Computed values

tetragonal Ba2Au4Sn3Sb (P-4m2, no. 115)
functional: DFT-r2SCAN
unscreened Drude plasma frequency ħω_p: 4.23 eV
minimum unscreened ħω_p over polarizations: 2.56 eV
energy of the lowest plasmon mode: 10.93 eV
negative of the ratio of the real to the imaginary part of the permittivity at 633 nm: 0.26
opaque-surface solar absorptance α_sol: 39 %
light transmittance τv of a 10 nm layer: 34 %

triclinic C6H7IN2S (P-1, no. 2)
functional: r2SCAN+rVV10
valence-band separation Ev1 − Ev2: 0.02 eV

tetragonal ScMgZrRu (P4mm, no. 99)
functional: DFT-r2SCAN
magnitude of CQ(Mg): 2.18 MHz
maximum magnesium nuclear quadrupole resonance (NQR) frequency: 0.653 MHz
principal component of the electric field gradient at the zirconium site: 3.38 ×10²¹ V/m²
EFG asymmetry parameter η at the Zr site: 0.00
magnitude of CQ(Zr): 14.4 MHz
maximum zirconium nuclear quadrupole resonance (NQR) frequency: 4.32 MHz

Ca2IrPd3As4 (P-4m2)
functional: DFT-r2SCAN
average partial charge on calcium by Bader partitioning: 1.46 e
average partial charge on iridium by Bader partitioning: -0.64 e
average partial charge on palladium by Bader partitioning: -0.44 e
average partial charge on arsenic by Bader partitioning: -0.24 e